According to r2SCAN meta-GGA, Bi2 F7 K1 (#166) has an E<sub>form</sub> of -2.69 eV/atom.
According to r2SCAN meta-GGA, N2 Th1 Y1 (#141) has a magnetic moment of 0.00 μB/atom.